Q: What does r2SCAN+rVV10 give for a C dangling bond on a top-layer C_Si antisite back-bonded to three C atoms near the polar-face SiO2/4H-SiC interface (model 4) (0.9 Å into the 4H-SiC from interface 1, the Si face, (0001), of 4H-SiC against SiO2, total charge 0, reaction: C-H + HF → C-F + H2) (remark: one path at one site in one model; an end point may not be fully relaxed; more than one step, with one saddle converged; a lower spin state wasn't relaxed; not checked against measurements)?
A: The forward barrier is 3.93 eV and the reverse barrier is 2.97 eV.